Task: estimate the r2SCAN on HSE06 geometries result for the V_B defect in hexagonal BN (at the measured lattice, charge -2, spin 1/2, about Cs symmetry, nucleus: N with 2 B at 1.39 to 1.40 Å, with the most spin, mean of 2 alike) (remark: in a test radical the isotropic part was over 25% off the all-electron value).
Answer: isotropic ¹⁴N hyperfine coupling a 104 MHz and axial ¹⁴N hyperfine coupling b (A∥ = a + 2b) 22.0 MHz

Q: What does HSE06 give for the V_N defect in β-Si3N4 (P63/m, hexagonal) (charge -2, spin 1/2, on the N site with 3 Si at a mean 1.74 Å, about Cs symmetry, nucleus: N with 3 Si at 1.73 to 1.74 Å, 3.4 Å from the atom with the most spin, mean of 2 alike)?
A: The isotropic ¹⁴N hyperfine coupling a is 2.76 MHz, the axial ¹⁴N hyperfine coupling b (A∥ = a + 2b) is 0.61 MHz, the quadrupole coupling eQVzz/h of ¹⁴N is -2.33 MHz, the field-gradient asymmetry η is 0.14, the net spin on the atom (in its Voronoi cell) is 0.018 electrons and the net s spin on the atom (in its PAW sphere) is 0.001 electrons.

Q: What does HSE06 give for the V_Ga–H_i center in hexagonal GaN (charge +1, spin 3/2, about Cs symmetry, nucleus: N with 3 Ga at 1.94 to 1.95 Å, with the most spin, mean of 3 alike) (remark: a state with opposed spins is lower; the ground state is unsure)?
A: The isotropic ¹⁴N hyperfine coupling a is 10.7 MHz, the axial ¹⁴N hyperfine coupling b (A∥ = a + 2b) is 12.9 MHz, the quadrupole coupling eQVzz/h of ¹⁴N is 4.55 MHz, the field-gradient asymmetry η is 0.02, the net spin on the atom (in its Voronoi cell) is 0.858 electrons and the net s spin on the atom (in its PAW sphere) is 0.022 electrons.

Task: estimate the HSE06 result for the Al_Si–V_N center in N2 O1 Si2 (Cmc21, orthorhombic) (charge +1, spin 1/2, about C1 symmetry, nucleus: N with 3 Si at 1.69 to 1.74 Å, 1.69 Å from the atom with the most spin) (remark: this charge is never the stable one; not fully relaxed).
Answer: isotropic ¹⁴N hyperfine coupling a 12.5 MHz, axial ¹⁴N hyperfine coupling b (A∥ = a + 2b) 2.87 MHz, quadrupole coupling eQVzz/h of ¹⁴N -2.26 MHz, field-gradient asymmetry η 0.27, net spin on the atom (in its Voronoi cell) 0.053 electrons and net s spin on the atom (in its PAW sphere) 0.005 electrons